First-principles data

According to DFT-r2SCAN, the (010) surface of Zr4V3CrAs4 in Pm has a γ_surf of 1.92 J m⁻².